Computed values

Within PET-MAD corrected by r2SCAN, by classical dynamics, CsAgBeS2 (space group Cmme) (remark: an upper limit) is found to have a log₁₀ of the 600 K Ag self-diffusivity D* (defect-free lattice, may be an upper limit) of -7.94 log₁₀ of cm²/s and a log₁₀ Ag-ion conductivity (or upper bound) of the defect-free crystal at 600 K from MD with a DFT-corrected potential of -2.59 S/cm.